r2SCAN gives NaLiHgO2 in P4/nmm a magnetic moment of 0.00 μB/atom.
r2SCAN gives Sr5VSb4 in C2 (remark: the magnetic order is undecided) a magnetic moment of 0.07 μB/atom.
r2SCAN gives Rh2FeAl in P4/mmm a magnetic moment of 0.00 μB/atom.
r2SCAN gives ReFeNi2 in P-1 (remark: the magnetic order is undecided) a magnetic moment of 0.91 μB/atom.
HSE06 predicts that BiPaO4 in R-3m has a magnetic moment of 0.00 μB/atom.
r2SCAN gives K2Na3B3 in I4/mmm a magnetic moment of 0.00 μB/atom.
r2SCAN+rVV10 predicts that Zn4Be3Se7 in R3 has a magnetic moment of 0.00 μB/atom.
r2SCAN gives NaSr8Ta3O15 in P3 (remark: the magnetic order is undecided) a magnetic moment of 0.07 μB/atom.